Simulation summary

Cu diffusion along the Σ7 (21-30)[0001] symmetric tilt grain boundary in hcp Ru | RPBE (remark: the same calculation in r2SCAN missed its lab check; may depend on the cell's width) | activation energy in the easiest direction minus the bulk value -2.35 eV | minimum Qgb plus segregation energy, relative to lattice diffusion -2.96 eV